Computed values

Compound, Space group, Method, Result
Li2CuBN2, "P4_2/mnm, tetragonal", r2SCAN, crystal density 3.32 g/cm^3; energy above the convex hull of competing phases 141 meV atom⁻¹; cohesive energy 4.46 eV/atom
Cd4I7Cl, "P3m1, trigonal", r²SCAN+rVV10, crystal density 5.52 g/cm^3; cohesive energy 2.19 eV/atom